InMgCuTe3 [I-42d, no. 122], (1 0 6) surface plane
functional: r2SCAN+rVV10
γ_surf: 0.5 J m⁻²